PET-OMat-S (machine-learned potential) gives In3AlN3Sb (space group Cm) a cell volume per atom of 18.2 A^3/atom.